Mg2Pd8Ag intermetallic in No. 12 / r²SCAN / absorption of a small sphere in water (400 to 700 nm): 19 μm²/μm³ / absorption of a small sphere in water (700 to 1350 nm): 4.6 μm²/μm³
Sc3NbPd12 intermetallic in No. 123 / r²SCAN / absorption of a small sphere in water (400 to 700 nm): 8.1 μm²/μm³ / absorption of a small sphere in water (700 to 1350 nm): 2.4 μm²/μm³
La2YMg5 intermetallic in No. 139 / r²SCAN / absorption of a small sphere in water (400 to 700 nm): 20 μm²/μm³ / absorption of a small sphere in water (700 to 1350 nm): 5.3 μm²/μm³
Mg8Zn2In intermetallic in No. 12 / r²SCAN / absorption of a small sphere in water (400 to 700 nm): 7.2 μm²/μm³ / absorption of a small sphere in water (700 to 1350 nm): 2.0 μm²/μm³